| compound | symmetry | method | result |
|---|---|---|---|
| Pu2F5 | Ibam | r2SCAN+U | volume per atom 14 Å³ per atom |
| Ba2ZnPuS5 | Cmc2_1 | r2SCAN+rVV10 | calculated band-gap energy 0.7 eV |
| C20H14ClN | P-1 | r2SCAN+rVV10 | Cl 3p orbital occupancy per atom 5.1; Cl 3p-band center vs. VBM (occupied states) -3.34 eV |
| La3Ni8Al | R3m | r²SCAN | reflectance (λ = 450 nm) 53 %; reflectance (λ = 550 nm) 54 %; reflectance (λ = 633 nm) 55 %; reflectance (λ = 650 nm) 55 % |
| Ca2Pd4InSb3 | P-4m2 | r²SCAN | formation enthalpy -0.8 eV/atom |
| Si2Te | Cmcm | r2SCAN+rVV10 | C11 123 GPa; C12 11.7 GPa; C13 9.0 GPa; C22 39.8 GPa; C23 23.8 GPa; C33 134 GPa |
| CaMnGeO4 | Pnma | r2SCAN+U | electron effective mass m* 0.43 m₀ |
| LaFe9Si4 | I4/mcm | r²SCAN | modulus of elasticity in shear 63.8 GPa; elastic modulus 162 GPa; ν 0.27; D_calc 6.61 g cm⁻³; B 115 GPa; A^U 0.06 |
| Ti10CrBi4Sb | I422 | r²SCAN | logarithmic volume derivative of the magnetic moment 3.65; B 103 GPa |
| Ca3PtCu3 | C2/m | r²SCAN | Ca 3d PDOS at E_F (states/eV/Ca atom) 0.28; Pt 5d PDOS at E_F (states/eV/Pt atom) 0.16; Cu 3d PDOS at E_F (states/eV/Cu atom) 0.058 |
| Ba2LaHfO6 | C2/m | r²SCAN | density of states at the Fermi level 0.65 per eV per atom |
| CoCr2Se3S | Cm | r²SCAN | minimum Cr–S interatomic distance 2.37 angstrom; minimum Co–S interatomic distance 2.39 angstrom; minimum Cr–Se interatomic distance 2.49 angstrom |
| NaCa2SbCl8 | P2/m | r2SCAN+rVV10 shifted to the HSE06 gap | photon energy at which the direct absorption coefficient reaches 1 μm⁻¹ 3.86 eV; calculated absorption edge offset above E_g 0.00 eV; photon energy at which the direct absorption coefficient reaches 10 μm⁻¹ 4.07 eV; α_dir(589 nm) 0.00 per μm; photovoltaic efficiency limit of a 0.5 μm film from direct optical transitions 0.1 % |
| Bi6MgNb3O18 | P1 | r²SCAN | onset of opposite-spin states below the top of the valence band 0.00 eV; spin splitting between the conduction band edges 2.31 eV |
| Ba2LaInSe5 | Cmc2_1 | r2SCAN+rVV10 | absolute value of the nuclear quadrupole coupling constant of indium 171 MHz; highest pure quadrupole resonance frequency of indium 26.5 MHz |
| FrWCl6 | C2/c | r2SCAN+U+rVV10 | mean net atomic charge of Fr from Bader analysis 0.90 e; mean net atomic charge of W from Bader analysis 2.39 e; mean net atomic charge of Cl from Bader analysis -0.55 e |